{"formula": "gas-phase dissociative electron attachment e⁻ + HfCpH3 → HfCpH2⁻ + H", "xc": "B2GP-PLYP-D3(BJ)//ωB97X-D3(BJ)", "remark": "not checked against measurements; a ground state's spin is unsure", "thermodynamic energy threshold E_thr at 0 K [eV]": 2.87}
{"formula": "gas-phase dissociative electron attachment e⁻ + SnMe3(NH2) → SnMe3⁻ + NH2", "xc": "CCSD(T)//ωB97X-D3(BJ)", "remark": "not checked against measurements", "thermodynamic energy threshold E_thr at 0 K [eV]": 1.72}
{"formula": "dissociative electron attachment to gas-phase BH₂F yielding BHF⁻ + H", "xc": "ωB97M-V//ωB97X-D3(BJ)", "remark": "not checked against measurements", "thermodynamic energy threshold E_thr at 0 K [eV]": 4.10}
{"formula": "the gas-phase dissociative electron attachment e⁻ + HNSi → SiN⁻ + H", "case": "parent molecule: iminosilylene", "xc": "r2SCAN-D4//ωB97X-D3(BJ)", "remark": "not checked against measurements", "thermodynamic energy threshold E_thr at 0 K [eV]": 2.46}
{"formula": "I-atom loss on electron ionization of gaseous NiI₂ (products: NiI⁺ + I + 2 e⁻)", "xc": "B2GP-PLYP-D3(BJ)//ωB97X-D3(BJ)", "remark": "not checked against measurements; includes a large, rough spin-orbit shift; a ground state's spin is unsure; an electronic state is unsure", "thermodynamic energy threshold E_thr at 0 K [eV]": 11.14}
{"formula": "the gas-phase dissociative ionization e⁻ + HfMeCl3 → HfMeCl2 + Cl⁺ + 2 e⁻", "xc": "ωB97M-V//ωB97X-D3(BJ)", "remark": "not checked against measurements", "thermodynamic energy threshold E_thr at 0 K [eV]": 18.41}
{"formula": "the gas-phase dissociative electron attachment e⁻ + WFCl2 → WCl2⁻ + F", "xc": "CCSD(T)//ωB97X-D3(BJ)", "remark": "not checked against measurements; a ground state's spin is unsure", "thermodynamic energy threshold E_thr at 0 K [eV]": 3.62}
{"formula": "gas-phase dissociative ionization e⁻ + Ti(OEt)3 → Ti(OEt)2 + OEt⁺ (rearranged) + 2 e⁻", "xc": "r2SCAN-D4//ωB97X-D3(BJ)", "remark": "not checked against measurements", "thermodynamic energy threshold E_thr at 0 K [eV]": 10.99}
{"formula": "the gas-phase dissociative ionization e⁻ + BCl(PH3) → BCl⁺ + PH3 + 2 e⁻", "xc": "ωB97M-V//ωB97X-D3(BJ)", "remark": "not checked against measurements; a ground state's spin is unsure; the neutral has a lower form", "thermodynamic energy threshold E_thr at 0 K [eV]": 9.95}
{"formula": "gas-phase ion-pair formation e⁻ + RhCp(CO)2 → Rh(CO)2⁺ + Cp⁻ + e⁻", "xc": "PBE0-D3(BJ)//ωB97X-D3(BJ)", "remark": "not checked against measurements; a ground state's spin is unsure", "thermodynamic energy threshold E_thr at 0 K [eV]": 9.82}
{"formula": "AlCl⁻ formation from gaseous AlCl(OH₂) by electron-induced dipolar dissociation with loss of H₂O⁺", "xc": "ωB97M-V//ωB97X-D3(BJ)", "remark": "not checked against measurements", "thermodynamic energy threshold E_thr at 0 K [eV]": 12.78}
{"formula": "dissociative electron attachment to gas-phase SiHFBrI yielding SiHFI⁻ + Br", "xc": "r2SCAN-D4//ωB97X-D3(BJ)", "remark": "not checked against measurements", "thermodynamic energy threshold E_thr at 0 K [eV]": 1.74}
{"formula": "gas-phase ion-pair formation e⁻ + MgH(OMe) → Mg(OMe)⁺ + H⁻ + e⁻", "xc": "CCSD(T)//ωB97X-D3(BJ)", "remark": "not checked against measurements", "thermodynamic energy threshold E_thr at 0 K [eV]": 9.57}
{"formula": "ion-pair production in the gas phase (e + ZrCl₃(NC₄H₈) → ZrCl₂(NC₄H₈)⁺ + Cl⁻ + e)", "case": "ligand: pyrrolidino", "xc": "ωB97M-V//ωB97X-D3(BJ)", "remark": "not checked against measurements", "thermodynamic energy threshold E_thr at 0 K [eV]": 8.12}
{"formula": "gas-phase dissociative ionization e⁻ + AlHEt2 → AlEt2 + H⁺ + 2 e⁻", "xc": "CCSD(T)//ωB97X-D3(BJ)", "remark": "not checked against measurements", "thermodynamic energy threshold E_thr at 0 K [eV]": 17.21}
{"formula": "the gas-phase ion-pair formation e⁻ + SiCl2(CO) → SiCl2⁻ + CO⁺ + e⁻", "xc": "PBE0-D3(BJ)//ωB97X-D3(BJ)", "remark": "not checked against measurements", "thermodynamic energy threshold E_thr at 0 K [eV]": 12.79}